First-principles data

gamma-PbGe4O9, uniaxial [100] strain of +3.6% / DFT-r2SCAN / longest Ge–neighbour distance in the first coordination sphere: 1.960 Å / average lateral strain: -1.004 %
Ag2GeS3 in Cmc2_1, biaxial ε∥ = +1.6%, (100) plane / DFT-HSE06 / longest Ge–neighbour distance in the first coordination sphere: 2.362 Å / strain perpendicular to the (100) plane: -1.800 %
Ge2N2O in Cmc2_1, uniaxial [010] strain of +1% / DFT-PBEsol / longest Ge–neighbour distance in the first coordination sphere: 1.839 Å / average lateral strain: -0.141 %
Si7GeSn6 in Imm2, pressure: 8 GPa / DFT-r2SCAN / longest Ge–neighbour distance in the first coordination sphere: 2.536 Å / volume change: -9.292 %
inverse perovskite Sr3GeO in Pnma, pressure: 2 GPa / DFT-r2SCAN / longest Ge–neighbour distance in the first coordination sphere: 3.527 Å / volume change: -3.680 %
BaAg2GeSSe3 in Cm, uniaxial [100] strain of -1.5% / DFT-HSE06 / longest Ge–neighbour distance in the first coordination sphere: 2.355 Å / average lateral strain: 0.392 %
β-NaFeO2-type ZnGeN2 / DFT-r2SCAN / longest Ge–neighbour distance in the first coordination sphere: 1.869 Å
Hg3GeO4 in P1, biaxial ε∥ = +1.5%, (100) plane / r²SCAN+D3(BJ) / longest Ge–neighbour distance in the first coordination sphere: 1.785 Å / strain perpendicular to the (100) plane: -1.267 %
Si2GeC3 in Cm, biaxial ε∥ = +1.6%, (100) plane / DFT-r2SCAN / longest Ge–neighbour distance in the first coordination sphere: 1.990 Å / strain perpendicular to the (100) plane: -0.286 %
ordered WSi1.5Ge0.5 in Amm2, uniaxial [100] strain of -1.2% / DFT-r2SCAN / longest Ge–neighbour distance in the first coordination sphere: 2.654 Å / average lateral strain: 0.167 %
ordered Sn0.1Ge0.1Si0.8 in Imm2 / DFT-HSE06 / longest Ge–neighbour distance in the first coordination sphere: 2.407 Å
Al4ZrGeS10 in Amm2, biaxial ε∥ = -0.5%, (100) plane / DFT-r2SCAN / longest Ge–neighbour distance in the first coordination sphere: 2.566 Å / strain perpendicular to the (100) plane: 0.413 %
Hf2TiNi4Ge4 in Immm, uniaxial [010] strain of +1.6% / DFT-r2SCAN / longest Ge–neighbour distance in the first coordination sphere: 2.833 Å / average lateral strain: -0.415 %
NiIrGe2 in P2_1/c, biaxial ε∥ = -1.5%, (001) plane / DFT-r2SCAN / longest Ge–neighbour distance in the first coordination sphere: 2.961 Å / strain perpendicular to the (001) plane: 1.315 %
Tl2GeSe3 in P-1, biaxial ε∥ = -0.75%, (001) plane / DFT-r2SCAN / longest Ge–neighbour distance in the first coordination sphere: 2.418 Å / strain perpendicular to the (001) plane: 0.472 %
ordered Sc3Sn0.5Ge0.5S2 in C2/m, uniaxial [010] strain of +1% / DFT-r2SCAN / longest Ge–neighbour distance in the first coordination sphere: 2.749 Å / average lateral strain: -0.298 %
GeClBr in C2/m, pressure: 4 GPa / r²SCAN+rVV10 / longest Ge–neighbour distance in the first coordination sphere: 3.043 Å / volume change: -15.32 %
LaNi2Ge in Cmcm, biaxial ε∥ = +0.8%, (001) plane / DFT-r2SCAN / longest Ge–neighbour distance in the first coordination sphere: 2.478 Å / strain perpendicular to the (001) plane: -0.868 %
ε1-Cu3Ge in Pmmn, +1.6% uniaxial strain along [010] / DFT-r2SCAN / longest Ge–neighbour distance in the first coordination sphere: 2.668 Å / average lateral strain: -0.563 %